[DFT-r2SCAN] Ti4AlGe7 (space group I-4m2): spectral reflectance R(λ) at 450 nm = 53 %, spectral reflectance R(λ) at 550 nm = 55 %, spectral reflectance R(λ) at 633 nm = 54 %, spectral reflectance R(λ) at 650 nm = 54 %
[DFT-r2SCAN] Fe3AgN (space group Pm-3m): spectral reflectance R(λ) at 450 nm = 46 %, spectral reflectance R(λ) at 550 nm = 48 %, spectral reflectance R(λ) at 633 nm = 52 %, spectral reflectance R(λ) at 650 nm = 51 %
[r2SCAN+rVV10] La2SbS (space group R-3m): spectral reflectance R(λ) at 450 nm = 32 %, spectral reflectance R(λ) at 550 nm = 29 %, spectral reflectance R(λ) at 633 nm = 26 %, spectral reflectance R(λ) at 650 nm = 26 %
[DFT-r2SCAN] Ni2CaGe (space group P6_3/mmc): spectral reflectance R(λ) at 450 nm = 50 %, spectral reflectance R(λ) at 550 nm = 42 %, spectral reflectance R(λ) at 633 nm = 51 %, spectral reflectance R(λ) at 650 nm = 52 %
[DFT-r2SCAN] Rh4ZrHfMg2 (space group P4/mmm): spectral reflectance R(λ) at 450 nm = 43 %, spectral reflectance R(λ) at 550 nm = 38 %, spectral reflectance R(λ) at 633 nm = 51 %, spectral reflectance R(λ) at 650 nm = 57 %
[DFT-r2SCAN] Cu3Sc2Ca (space group P4/mmm): spectral reflectance R(λ) at 450 nm = 33 %, spectral reflectance R(λ) at 550 nm = 43 %, spectral reflectance R(λ) at 633 nm = 54 %, spectral reflectance R(λ) at 650 nm = 55 %
[DFT-r2SCAN] Pd3Sc2Si4 (space group Cmce): spectral reflectance R(λ) at 450 nm = 48 %, spectral reflectance R(λ) at 550 nm = 51 %, spectral reflectance R(λ) at 633 nm = 53 %, spectral reflectance R(λ) at 650 nm = 53 %
[DFT-r2SCAN] Rh5Mg2B4 (space group Fmmm): spectral reflectance R(λ) at 450 nm = 46 %, spectral reflectance R(λ) at 550 nm = 46 %, spectral reflectance R(λ) at 633 nm = 51 %, spectral reflectance R(λ) at 650 nm = 52 %
[DFT-r2SCAN] Ga3PdCo2 (space group P4/mmm): spectral reflectance R(λ) at 450 nm = 42 %, spectral reflectance R(λ) at 550 nm = 41 %, spectral reflectance R(λ) at 633 nm = 42 %, spectral reflectance R(λ) at 650 nm = 42 %
[DFT-r2SCAN] Mg2Ag3Sn2 (space group Immm): spectral reflectance R(λ) at 450 nm = 64 %, spectral reflectance R(λ) at 550 nm = 56 %, spectral reflectance R(λ) at 633 nm = 60 %, spectral reflectance R(λ) at 650 nm = 63 %
[DFT-r2SCAN] La2Pt3AgGe4 (space group P-4m2): spectral reflectance R(λ) at 450 nm = 44 %, spectral reflectance R(λ) at 550 nm = 43 %, spectral reflectance R(λ) at 633 nm = 48 %, spectral reflectance R(λ) at 650 nm = 49 %
[DFT-r2SCAN] AlAgCuMg (space group F-43m): spectral reflectance R(λ) at 450 nm = 75 %, spectral reflectance R(λ) at 550 nm = 65 %, spectral reflectance R(λ) at 633 nm = 59 %, spectral reflectance R(λ) at 650 nm = 57 %
[DFT-r2SCAN] AgCaAs (space group P-62m): spectral reflectance R(λ) at 450 nm = 47 %, spectral reflectance R(λ) at 550 nm = 40 %, spectral reflectance R(λ) at 633 nm = 36 %, spectral reflectance R(λ) at 650 nm = 36 %
[DFT-r2SCAN] ZnPdSc2 (space group P4/mmm): spectral reflectance R(λ) at 450 nm = 37 %, spectral reflectance R(λ) at 550 nm = 41 %, spectral reflectance R(λ) at 633 nm = 55 %, spectral reflectance R(λ) at 650 nm = 57 %
[DFT-r2SCAN] PtMn2Ta (space group P4/mmm): spectral reflectance R(λ) at 450 nm = 56 %, spectral reflectance R(λ) at 550 nm = 60 %, spectral reflectance R(λ) at 633 nm = 57 %, spectral reflectance R(λ) at 650 nm = 57 %
[r2SCAN+U] TiFe2Sr3O9 (space group P4/mmm): spectral reflectance R(λ) at 450 nm = 28 %, spectral reflectance R(λ) at 550 nm = 20 %, spectral reflectance R(λ) at 633 nm = 17 %, spectral reflectance R(λ) at 650 nm = 17 %
[DFT-r2SCAN] InAg15Mg4 (space group P4/mmm): spectral reflectance R(λ) at 450 nm = 59 %, spectral reflectance R(λ) at 550 nm = 78 %, spectral reflectance R(λ) at 633 nm = 91 %, spectral reflectance R(λ) at 650 nm = 92 %
[DFT-r2SCAN] CoMnZrHf (space group F-43m): spectral reflectance R(λ) at 450 nm = 51 %, spectral reflectance R(λ) at 550 nm = 51 %, spectral reflectance R(λ) at 633 nm = 50 %, spectral reflectance R(λ) at 650 nm = 50 %
[DFT-r2SCAN] Sn2PdSc (space group I4/mmm): spectral reflectance R(λ) at 450 nm = 59 %, spectral reflectance R(λ) at 550 nm = 64 %, spectral reflectance R(λ) at 633 nm = 69 %, spectral reflectance R(λ) at 650 nm = 69 %
[DFT-r2SCAN] Mg2PdZnGa (space group P21/m): spectral reflectance R(λ) at 450 nm = 64 %, spectral reflectance R(λ) at 550 nm = 59 %, spectral reflectance R(λ) at 633 nm = 66 %, spectral reflectance R(λ) at 650 nm = 67 %
[DFT-r2SCAN] In2Au2Pd2ZrHf (space group P-4m2): spectral reflectance R(λ) at 450 nm = 42 %, spectral reflectance R(λ) at 550 nm = 44 %, spectral reflectance R(λ) at 633 nm = 46 %, spectral reflectance R(λ) at 650 nm = 48 %
[DFT-r2SCAN] Pt3Co2 (space group I4/mmm): spectral reflectance R(λ) at 450 nm = 65 %, spectral reflectance R(λ) at 550 nm = 67 %, spectral reflectance R(λ) at 633 nm = 69 %, spectral reflectance R(λ) at 650 nm = 69 %
[DFT-r2SCAN] ZnRhY (space group P-62m): spectral reflectance R(λ) at 450 nm = 58 %, spectral reflectance R(λ) at 550 nm = 56 %, spectral reflectance R(λ) at 633 nm = 54 %, spectral reflectance R(λ) at 650 nm = 55 %
[DFT-r2SCAN] Rh3NiB3 (space group R-3): spectral reflectance R(λ) at 450 nm = 45 %, spectral reflectance R(λ) at 550 nm = 48 %, spectral reflectance R(λ) at 633 nm = 48 %, spectral reflectance R(λ) at 650 nm = 49 %
[DFT-r2SCAN] Sc3Sb2Se (space group Immm): spectral reflectance R(λ) at 450 nm = 40 %, spectral reflectance R(λ) at 550 nm = 39 %, spectral reflectance R(λ) at 633 nm = 38 %, spectral reflectance R(λ) at 650 nm = 38 %
[DFT-r2SCAN] RhRuCrSi (space group F-43m): spectral reflectance R(λ) at 450 nm = 52 %, spectral reflectance R(λ) at 550 nm = 54 %, spectral reflectance R(λ) at 633 nm = 55 %, spectral reflectance R(λ) at 650 nm = 55 %
[DFT-r2SCAN] SnPd (space group P6_3/mmc): spectral reflectance R(λ) at 450 nm = 58 %, spectral reflectance R(λ) at 550 nm = 66 %, spectral reflectance R(λ) at 633 nm = 63 %, spectral reflectance R(λ) at 650 nm = 62 %
[DFT-r2SCAN] AlPd6Y (space group P4/mmm): spectral reflectance R(λ) at 450 nm = 57 %, spectral reflectance R(λ) at 550 nm = 58 %, spectral reflectance R(λ) at 633 nm = 55 %, spectral reflectance R(λ) at 650 nm = 54 %
[DFT-r2SCAN] Al2Ni8As (space group Immm): spectral reflectance R(λ) at 450 nm = 49 %, spectral reflectance R(λ) at 550 nm = 56 %, spectral reflectance R(λ) at 633 nm = 60 %, spectral reflectance R(λ) at 650 nm = 61 %
[DFT-r2SCAN] CaMgPt2Ge2 (space group P-3m1): spectral reflectance R(λ) at 450 nm = 36 %, spectral reflectance R(λ) at 550 nm = 58 %, spectral reflectance R(λ) at 633 nm = 65 %, spectral reflectance R(λ) at 650 nm = 64 %
[DFT-r2SCAN] La2Au3GaAl4 (space group P-4m2): spectral reflectance R(λ) at 450 nm = 51 %, spectral reflectance R(λ) at 550 nm = 52 %, spectral reflectance R(λ) at 633 nm = 51 %, spectral reflectance R(λ) at 650 nm = 52 %
[DFT-r2SCAN] AuScLa (space group P4/nmm): spectral reflectance R(λ) at 450 nm = 48 %, spectral reflectance R(λ) at 550 nm = 60 %, spectral reflectance R(λ) at 633 nm = 57 %, spectral reflectance R(λ) at 650 nm = 57 %